Calculated properties

AM05 run on Ba6 S1 Se4 Te1 (C2/m) (remark: doubtful: it includes the strain energy of another functional's geometry) finished: enthalpy of formation = -2.0 eV/atom
r2SCAN run on Al5 As2 In1 P4 (P3m1) finished: enthalpy of formation = -0.6 eV/atom
optB88-vdW run on Ag5 Ba2 S6 Y1 (C2/m) (remark: doubtful: it includes the strain energy of another functional's geometry) finished: enthalpy of formation = -1.2 eV/atom
SOGGA run on Mo1 Ta2 W4 (R-3m) finished: enthalpy of formation = -0.1 eV/atom
r²SCAN+D3(BJ) run on At3 Br1 Hg2 (Cm) finished: enthalpy of formation = -0.5 eV/atom
SevenNet-0 (machine-learned potential) run on In2 Ir1 (I4/mcm) finished: enthalpy of formation = -0.2 eV/atom
r²SCAN+SOC run on AlGa3N2PAs (Cm) finished: enthalpy of formation = -0.4 eV/atom
MS-B86bl run on Hf1 Ni1 Si3 Zr1 (Amm2) finished: enthalpy of formation = -0.5 eV/atom
MS1 run on Al1 Ga1 Sr1 Te4 (P4/nbm) finished: enthalpy of formation = -0.9 eV/atom
r2SCAN run on ordered K0.5Li0.5BeP (P-3m1) finished: enthalpy of formation = -0.6 eV/atom
r2SCAN run on ilmenite-type MnNiO3 finished: enthalpy of formation = -1.8 eV/atom
BEEF-vdW run on Co1 In4 (I4/mmm) finished: enthalpy of formation = 0.2 eV/atom
BEEF-vdW run on Al1 As3 Ga3 N1 (Amm2) finished: enthalpy of formation = -0.2 eV/atom
PBEsol run on Na2YAgBr6 (R3) finished: enthalpy of formation = -1.6 eV/atom
r2SCAN run on Al6 As2 P3 Sb1 (Pmm2) finished: enthalpy of formation = -0.6 eV/atom
MACE-MPA-0 (machine-learned potential) run on ordered Sr0.25Ba0.75S (Cmmm) finished: enthalpy of formation = -2.1 eV/atom
PBEsol run on Cs2Na2ZrS3Se (P1) finished: enthalpy of formation = -1.3 eV/atom
PBEsol run on As1 Ba1 O6 Sb1 Sr1 (Cm) finished: enthalpy of formation = -2.0 eV/atom
r2SCAN run on cadmium metastannate (CdSnO3) (R-3c) finished: enthalpy of formation = -1.6 eV/atom
LDA run on ordered Hf0.75Zr0.25S2 (Pm) (remark: doubtful: it includes the strain energy of another functional's geometry) finished: enthalpy of formation = -1.7 eV/atom
MS1 run on Ag2SnSb (R3m) (remark: doubtful: it includes the strain energy of another functional's geometry) finished: enthalpy of formation = 0.0 eV/atom
PET-OMat-S (machine-learned potential) run on Hf2ZrCo3Zn3In3 (Imm2) finished: enthalpy of formation = -0.2 eV/atom
HSE06 run on RbCdAsBr3Cl3 (P1) finished: enthalpy of formation = -1.1 eV/atom
r2SCAN run on Sr2Sn4TeS5 (C2) finished: enthalpy of formation = -1.0 eV/atom
PET-OMat-S+D3(BJ) (machine-learned potential) run on As1 Os1 Sb1 (Pmn21) finished: enthalpy of formation = -0.1 eV/atom
r2SCAN run on BaCu2Sn (R-3m) finished: enthalpy of formation = -0.3 eV/atom
r2SCAN run on BeSiSb2 (I-42d) finished: enthalpy of formation = 0.0 eV/atom
PET-OMat-S (machine-learned potential) run on Mo3 Ti1 (Fm-3m) finished: enthalpy of formation = -0.1 eV/atom
r2SCAN run on La3 O2 S1 (P-3m1) finished: enthalpy of formation = -2.8 eV/atom
r2SCAN run on K1 Li2 P1 (R3m) finished: enthalpy of formation = -0.7 eV/atom
SevenNet-l3i5 (machine-learned potential) run on ordered HfSi0.5Ge0.5O4 (I-4m2) finished: enthalpy of formation = -2.9 eV/atom
BEEF-vdW run on Ag1 Sn3 Sr2 (Cm) finished: enthalpy of formation = -0.5 eV/atom